{"formula": "Y6IrSn2", "sg": "P-62m", "case": "119Sn Mössbauer resonance", "xc": "DFT-r2SCAN", "Sn Mössbauer shift δ (w.r.t. CaSnO3 or SnO2) [mm/s]": 1.75, "quadrupole splitting (QS) at the Sn site [mm/s]": -0.16, "electric field gradient Vzz at Sn [×10²¹ V/m²]": 1.96, "asymmetry parameter of the electric field gradient at Sn": 0.00}
{"formula": "Cu2SnSiAs4", "sg": "I-4", "case": "119Sn Mössbauer resonance", "xc": "DFT-r2SCAN", "Sn Mössbauer shift δ (w.r.t. CaSnO3 or SnO2) [mm/s]": 2.03, "quadrupole splitting (QS) at the Sn site [mm/s]": 0.12, "electric field gradient Vzz at Sn [×10²¹ V/m²]": -1.43, "asymmetry parameter of the electric field gradient at Sn": 0.00}
{"formula": "Ba3Au9Sn2", "sg": "Immm", "case": "119Sn Mössbauer resonance", "xc": "DFT-r2SCAN", "Sn Mössbauer shift δ (w.r.t. CaSnO3 or SnO2) [mm/s]": 2.41, "quadrupole splitting (QS) at the Sn site [mm/s]": 0.62, "electric field gradient Vzz at Sn [×10²¹ V/m²]": -6.81, "asymmetry parameter of the electric field gradient at Sn": 0.80}
{"formula": "BaSnGeO5", "sg": "C2/c", "case": "119Sn Mössbauer resonance", "xc": "DFT-r2SCAN", "Sn Mössbauer shift δ (w.r.t. CaSnO3 or SnO2) [mm/s]": 0.10, "quadrupole splitting (QS) at the Sn site [mm/s]": 1.67, "electric field gradient Vzz at Sn [×10²¹ V/m²]": -19.1, "asymmetry parameter of the electric field gradient at Sn": 0.57}
{"formula": "wurtzite-derived orthorhombic ZnSnN2", "sg": "Pna2_1", "case": "119Sn Mössbauer resonance", "xc": "DFT-r2SCAN", "Sn Mössbauer shift δ (w.r.t. CaSnO3 or SnO2) [mm/s]": 0.97, "quadrupole splitting (QS) at the Sn site [mm/s]": 0.20, "electric field gradient Vzz at Sn [×10²¹ V/m²]": -2.41, "asymmetry parameter of the electric field gradient at Sn": 0.12}
{"formula": "Pd8Au2Sn", "sg": "C2/m", "case": "119Sn Mössbauer resonance", "xc": "DFT-r2SCAN", "Sn Mössbauer shift δ (w.r.t. CaSnO3 or SnO2) [mm/s]": 1.42, "quadrupole splitting (QS) at the Sn site [mm/s]": -0.22, "electric field gradient Vzz at Sn [×10²¹ V/m²]": 2.62, "asymmetry parameter of the electric field gradient at Sn": 0.39}
{"formula": "AgScSnS3", "sg": "Pnma", "case": "119Sn Mössbauer spectrum", "xc": "DFT-r2SCAN", "Sn Mössbauer shift δ (w.r.t. CaSnO3 or SnO2) [mm/s]": 2.75, "quadrupole splitting (QS) at the Sn site [mm/s]": 1.34, "electric field gradient Vzz at Sn [×10²¹ V/m²]": -16.0, "asymmetry parameter of the electric field gradient at Sn": 0.30}
{"formula": "Mg3Pt2Sn2", "sg": "P6_3/mmc", "case": "119Sn Mössbauer resonance", "xc": "DFT-r2SCAN", "Sn Mössbauer shift δ (w.r.t. CaSnO3 or SnO2) [mm/s]": 1.85, "quadrupole splitting (QS) at the Sn site [mm/s]": -0.52, "electric field gradient Vzz at Sn [×10²¹ V/m²]": 6.29, "asymmetry parameter of the electric field gradient at Sn": 0.00}
{"formula": "Nb5VSn2", "sg": "P-4m2", "case": "119Sn Mössbauer resonance", "xc": "DFT-r2SCAN", "Sn Mössbauer shift δ (w.r.t. CaSnO3 or SnO2) [mm/s]": 1.40, "quadrupole splitting (QS) at the Sn site [mm/s]": 0.18, "electric field gradient Vzz at Sn [×10²¹ V/m²]": -2.18, "asymmetry parameter of the electric field gradient at Sn": 0.31}
{"formula": "Zr2Co2Sn", "sg": "Cmmm", "case": "119Sn Mössbauer spectrum", "xc": "DFT-r2SCAN", "Sn Mössbauer shift δ (w.r.t. CaSnO3 or SnO2) [mm/s]": 1.70, "quadrupole splitting (QS) at the Sn site [mm/s]": -1.47, "electric field gradient Vzz at Sn [×10²¹ V/m²]": 15.7, "asymmetry parameter of the electric field gradient at Sn": 0.92}
{"formula": "AgSn2Sb2", "sg": "C2/m", "case": "119Sn Mössbauer resonance", "xc": "r²SCAN+rVV10", "Sn Mössbauer shift δ (w.r.t. CaSnO3 or SnO2) [mm/s]": 2.61, "quadrupole splitting (QS) at the Sn site [mm/s]": -0.34, "electric field gradient Vzz at Sn [×10²¹ V/m²]": 4.07, "asymmetry parameter of the electric field gradient at Sn": 0.04}
{"formula": "Cs3Cd2SnCl9", "sg": "P-3m1", "case": "119Sn Mössbauer resonance", "xc": "r²SCAN+rVV10", "Sn Mössbauer shift δ (w.r.t. CaSnO3 or SnO2) [mm/s]": 4.26, "quadrupole splitting (QS) at the Sn site [mm/s]": -0.01, "electric field gradient Vzz at Sn [×10²¹ V/m²]": 0.125, "asymmetry parameter of the electric field gradient at Sn": 0.00}
{"formula": "Mg8Zn2Sn", "sg": "C2/m", "case": "119Sn Mössbauer spectrum", "xc": "DFT-r2SCAN", "Sn Mössbauer shift δ (w.r.t. CaSnO3 or SnO2) [mm/s]": 2.08, "quadrupole splitting (QS) at the Sn site [mm/s]": -0.34, "electric field gradient Vzz at Sn [×10²¹ V/m²]": 4.05, "asymmetry parameter of the electric field gradient at Sn": 0.04}
{"formula": "Ni2TaSn", "sg": "P6_3/mmc", "case": "119Sn Mössbauer resonance", "xc": "DFT-r2SCAN", "Sn Mössbauer shift δ (w.r.t. CaSnO3 or SnO2) [mm/s]": 1.29, "quadrupole splitting (QS) at the Sn site [mm/s]": -1.04, "electric field gradient Vzz at Sn [×10²¹ V/m²]": 12.6, "asymmetry parameter of the electric field gradient at Sn": 0.00}
{"formula": "kesterite Cu2ZnSnS4", "case": "119Sn Mössbauer resonance", "xc": "DFT-r2SCAN", "Sn Mössbauer shift δ (w.r.t. CaSnO3 or SnO2) [mm/s]": 1.63, "quadrupole splitting (QS) at the Sn site [mm/s]": 0.05, "electric field gradient Vzz at Sn [×10²¹ V/m²]": -0.64, "asymmetry parameter of the electric field gradient at Sn": 0.00}
{"formula": "Cu2NiSnSe4", "sg": "C2", "case": "119Sn Mössbauer resonance", "xc": "DFT-r2SCAN", "Sn Mössbauer shift δ (w.r.t. CaSnO3 or SnO2) [mm/s]": 2.02, "quadrupole splitting (QS) at the Sn site [mm/s]": -0.14, "electric field gradient Vzz at Sn [×10²¹ V/m²]": 1.67, "asymmetry parameter of the electric field gradient at Sn": 0.48}
{"formula": "CsAgSnBr4", "sg": "P21/m", "case": "119Sn Mössbauer spectrum", "xc": "r²SCAN+rVV10", "Sn Mössbauer shift δ (w.r.t. CaSnO3 or SnO2) [mm/s]": 3.66, "quadrupole splitting (QS) at the Sn site [mm/s]": 1.20, "electric field gradient Vzz at Sn [×10²¹ V/m²]": -13.8, "asymmetry parameter of the electric field gradient at Sn": 0.53}
{"formula": "SrSnGe2S6", "sg": "C2/c", "case": "119Sn Mössbauer spectrum", "xc": "r²SCAN+rVV10", "Sn Mössbauer shift δ (w.r.t. CaSnO3 or SnO2) [mm/s]": 3.83, "quadrupole splitting (QS) at the Sn site [mm/s]": -1.12, "electric field gradient Vzz at Sn [×10²¹ V/m²]": 12.4, "asymmetry parameter of the electric field gradient at Sn": 0.72}
{"formula": "Ba2PtSn", "sg": "P2_1/m", "case": "119Sn Mössbauer resonance", "xc": "DFT-r2SCAN", "Sn Mössbauer shift δ (w.r.t. CaSnO3 or SnO2) [mm/s]": 1.83, "quadrupole splitting (QS) at the Sn site [mm/s]": -0.43, "electric field gradient Vzz at Sn [×10²¹ V/m²]": 4.79, "asymmetry parameter of the electric field gradient at Sn": 0.76}
{"formula": "InGa2SnS6", "sg": "C2/c", "case": "119Sn Mössbauer resonance", "xc": "DFT-r2SCAN", "Sn Mössbauer shift δ (w.r.t. CaSnO3 or SnO2) [mm/s]": 2.64, "quadrupole splitting (QS) at the Sn site [mm/s]": 0.23, "electric field gradient Vzz at Sn [×10²¹ V/m²]": -2.66, "asymmetry parameter of the electric field gradient at Sn": 0.44}
{"formula": "Ni2PtSn6", "sg": "P-31m", "case": "119Sn Mössbauer resonance", "xc": "DFT-r2SCAN", "Sn Mössbauer shift δ (w.r.t. CaSnO3 or SnO2) [mm/s]": 2.27, "quadrupole splitting (QS) at the Sn site [mm/s]": 1.15, "electric field gradient Vzz at Sn [×10²¹ V/m²]": -12.8, "asymmetry parameter of the electric field gradient at Sn": 0.74}
{"formula": "SrPdSn", "sg": "P-62m", "case": "119Sn Mössbauer resonance", "xc": "DFT-r2SCAN", "Sn Mössbauer shift δ (w.r.t. CaSnO3 or SnO2) [mm/s]": 1.95, "quadrupole splitting (QS) at the Sn site [mm/s]": -0.85, "electric field gradient Vzz at Sn [×10²¹ V/m²]": 9.92, "asymmetry parameter of the electric field gradient at Sn": 0.46}
{"formula": "LaPd2Sn2", "sg": "I4/mmm", "case": "119Sn Mössbauer resonance", "xc": "DFT-r2SCAN", "Sn Mössbauer shift δ (w.r.t. CaSnO3 or SnO2) [mm/s]": 1.72, "quadrupole splitting (QS) at the Sn site [mm/s]": -0.86, "electric field gradient Vzz at Sn [×10²¹ V/m²]": 10.4, "asymmetry parameter of the electric field gradient at Sn": 0.00}
{"formula": "ZrSnO3", "sg": "R-3", "case": "119Sn Mössbauer resonance", "xc": "r²SCAN+rVV10", "Sn Mössbauer shift δ (w.r.t. CaSnO3 or SnO2) [mm/s]": 3.01, "quadrupole splitting (QS) at the Sn site [mm/s]": 1.52, "electric field gradient Vzz at Sn [×10²¹ V/m²]": -18.3, "asymmetry parameter of the electric field gradient at Sn": 0.00}
{"formula": "SnGe3I8", "sg": "R-3m", "case": "119Sn Mössbauer resonance", "xc": "r²SCAN+rVV10", "Sn Mössbauer shift δ (w.r.t. CaSnO3 or SnO2) [mm/s]": 4.06, "quadrupole splitting (QS) at the Sn site [mm/s]": -0.08, "electric field gradient Vzz at Sn [×10²¹ V/m²]": 0.96, "asymmetry parameter of the electric field gradient at Sn": 0.00}
{"formula": "K2SnTeSe2", "sg": "P-1", "case": "119Sn Mössbauer resonance", "xc": "r²SCAN+rVV10", "Sn Mössbauer shift δ (w.r.t. CaSnO3 or SnO2) [mm/s]": 1.64, "quadrupole splitting (QS) at the Sn site [mm/s]": -1.10, "electric field gradient Vzz at Sn [×10²¹ V/m²]": 11.9, "asymmetry parameter of the electric field gradient at Sn": 0.85}
{"formula": "SnAsTe3", "sg": "R3m", "case": "119Sn Mössbauer resonance", "xc": "r²SCAN+rVV10", "Sn Mössbauer shift δ (w.r.t. CaSnO3 or SnO2) [mm/s]": 2.64, "quadrupole splitting (QS) at the Sn site [mm/s]": -0.07, "electric field gradient Vzz at Sn [×10²¹ V/m²]": 0.79, "asymmetry parameter of the electric field gradient at Sn": 0.00}
{"formula": "AgPdSn2F11", "sg": "C2/m", "case": "119Sn Mössbauer resonance", "xc": "DFT-r2SCAN", "Sn Mössbauer shift δ (w.r.t. CaSnO3 or SnO2) [mm/s]": -0.29, "quadrupole splitting (QS) at the Sn site [mm/s]": 0.97, "electric field gradient Vzz at Sn [×10²¹ V/m²]": -10.6, "asymmetry parameter of the electric field gradient at Sn": 0.79}
{"formula": "Sn3PS4F3", "sg": "R3", "case": "119Sn Mössbauer resonance", "xc": "DFT-r2SCAN", "Sn Mössbauer shift δ (w.r.t. CaSnO3 or SnO2) [mm/s]": 3.49, "quadrupole splitting (QS) at the Sn site [mm/s]": 1.69, "electric field gradient Vzz at Sn [×10²¹ V/m²]": -20.3, "asymmetry parameter of the electric field gradient at Sn": 0.22}
{"formula": "CuAu4Zn2Sn", "sg": "R-3m", "case": "119Sn Mössbauer resonance", "xc": "DFT-r2SCAN", "Sn Mössbauer shift δ (w.r.t. CaSnO3 or SnO2) [mm/s]": 2.43, "quadrupole splitting (QS) at the Sn site [mm/s]": -0.75, "electric field gradient Vzz at Sn [×10²¹ V/m²]": 9.08, "asymmetry parameter of the electric field gradient at Sn": 0.00}
{"formula": "Sr2Zn2SnSi", "sg": "P-6m2", "case": "119Sn Mössbauer resonance", "xc": "DFT-r2SCAN", "Sn Mössbauer shift δ (w.r.t. CaSnO3 or SnO2) [mm/s]": 1.74, "quadrupole splitting (QS) at the Sn site [mm/s]": -0.02}
{"formula": "SnGeS3", "sg": "P2_1/c", "case": "119Sn Mössbauer resonance", "xc": "r²SCAN+rVV10", "Sn Mössbauer shift δ (w.r.t. CaSnO3 or SnO2) [mm/s]": 3.69, "quadrupole splitting (QS) at the Sn site [mm/s]": 1.12, "electric field gradient Vzz at Sn [×10²¹ V/m²]": -13.4, "asymmetry parameter of the electric field gradient at Sn": 0.18}